Calculated properties

H4SnN2F2 (space group C2/m), sheet, 2 layers | vdW-DF-C09 | calculated band gap: 3.58 eV